First-principles data

formula & symmetry & theory & me* [mₑ] \\
\hline
K2HgSnSe4 & I-42m & r2SCAN+rVV10 & 0.40 \\
SrBi4Si3O13 & P63 & r2SCAN & 2.20 \\